First-principles data

formula & system & method & remark & highest H vibrational frequency in the harmonic approximation [1/cm] & Bader charge on H [e] \\
\hline
H interstitial in an amorphous In-Zn mixed oxide (In:Zn = 1:2 by moles of metal) & charge state q = -1, hydrogen forming 1.81 and 1.90 Å bonds to Zn and a bond of 1.97 Å to In, with its nearest O at 2.48 Å & r²SCAN & a learned potential made the glass; this method's wavenumbers just missed their lab check & 1305 & -0.48 \\
amorphous indium gallium zinc oxide (In:Ga:Zn = 2:1:1 in atomic ratio) with interstitial hydrogen & charge -1, H coordinated by 2 In (1.95 Å, 1.95 Å), nearest-neighbour O of H at 2.73 Å & r²SCAN & a learned potential made the glass; this method's wavenumbers just missed their lab check & 1418 & -0.48 \\
amorphous indium gallium zinc oxide (In:Ga:Zn = 1:3:6 in atomic ratio) with interstitial hydrogen & charge -1, H coordinated by 2 Zn (1.69 Å, 1.70 Å), nearest-neighbour O of H at 2.54 Å & r²SCAN & a learned potential made the glass; this method's wavenumbers just missed their lab check & 1494 & -0.45 \\
V_OH defect (one H inside an O vacancy) in a-In-Ga-Zn-O with In:Ga:Zn = 5:1:6 & charge state q = +1, hydrogen forming 1.77 and 2.05 Å bonds to In and a bond of 2.22 Å to Zn, with its nearest O at 2.45 Å & r²SCAN & a learned potential made the glass; this method's wavenumbers just missed their lab check & 1664 & -0.43 \\
H_O (one H on an O site) in amorphous Ga$_{2}$O$_{3}$ & charge -1, H coordinated by 2 Ga (1.68 Å, 1.90 Å), nearest-neighbour O of H at 2.32 Å & r²SCAN & a learned potential made the glass; this method's wavenumbers just missed their lab check & 1508 & -0.50 \\
single H trapped at an O vacancy in amorphous Ga–Zn–O with an Ga:Zn cation ratio of 1:1 & charge state -1, H bonded to Ga (1.67 Å) and Zn (1.70 Å), closest O 2.62 Å away from H & r²SCAN & a learned potential made the glass; this method's wavenumbers just missed their lab check & 1603 & -0.46 \\
V_OH defect (one H inside an O vacancy) in a-In-Sn-Zn-O with In:Sn:Zn = 3:1:2 & charge state +1, H bonded to Sn (1.85 Å) and In (1.94 Å), closest O 2.46 Å away from H & r²SCAN & a learned potential made the glass; this method's wavenumbers just missed their lab check & 1652 & -0.48 \\
hydrogen interstitial (H_i) in amorphous InGaZnO$_{4}$ & charge -1, H coordinated by 2 In (1.86 Å, 2.19 Å), nearest-neighbour O of H at 2.47 Å & r²SCAN & a learned potential made the glass; this method's wavenumbers just missed their lab check & 1384 & -0.46 \\
H interstitial in an amorphous Sn-Zn mixed oxide (Sn:Zn = 1:2 by moles of metal) & charge state -1, H bonded to Zn (1.61 Å) and Sn (2.04 Å), closest O 2.56 Å away from H & r²SCAN & a learned potential made the glass; this method's wavenumbers just missed their lab check & 1596 & -0.44 \\
amorphous indium gallium zinc oxide (In:Ga:Zn = 1:1:4 in atomic ratio) with interstitial hydrogen & q = -1, H–Ga = 1.56 Å, nearest O at 2.61 Å from H & r²SCAN & a learned potential made the glass; this method's wavenumbers just missed their lab check & 1910 & -0.39 \\
interstitial H in amorphous In-Ga-Zn oxide (In:Ga:Zn = 4:1:1) & charge -1, with H bonded to In at 1.78 Å, In at 2.43 Å, and 2.44 Å from the nearest O & r²SCAN & a learned potential made the glass; this method's wavenumbers just missed their lab check & 1601 & -0.42 \\
single H trapped at an O vacancy in amorphous In–Ga–O with an In:Ga cation ratio of 1:2 & charge state -1, H bonded to Ga (1.79 Å) and In (1.79 Å), closest O 2.50 Å away from H & r²SCAN & a learned potential made the glass; this method's wavenumbers just missed their lab check & 1738 & -0.45 \\
amorphous indium gallium zinc oxide (In:Ga:Zn = 3:1:1 in atomic ratio) with interstitial hydrogen & charge state -1, H bonded to Zn (1.67 Å) and In (1.94 Å), closest O 2.76 Å away from H & r²SCAN & a learned potential made the glass; this method's wavenumbers just missed their lab check & 1473 & -0.44 \\
interstitial H in amorphous In-Ga oxide (In:Ga = 1:1) & charge -1, with H bonded to Ga at 1.56 Å, and 2.43 Å from the nearest O & r²SCAN & a learned potential made the glass; this method's wavenumbers just missed their lab check & 1939 & -0.41 \\
V_OH defect (one H inside an O vacancy) in a-In-Ga-Zn-O with In:Ga:Zn = 3:2:1 & charge state +1, H bonded to Ga (1.69 Å) and In (1.91 Å), closest O 2.51 Å away from H & r²SCAN & a learned potential made the glass; this method's wavenumbers just missed their lab check & 1614 & -0.47 \\
V_OH defect (one H inside an O vacancy) in a-In-Ga-Zn-O with In:Ga:Zn = 2:1:3 & charge -1, H coordinated by 2 Zn (1.61 Å, 1.80 Å), nearest-neighbour O of H at 2.65 Å & r²SCAN & a learned potential made the glass; this method's wavenumbers just missed their lab check & 1567 & -0.42 \\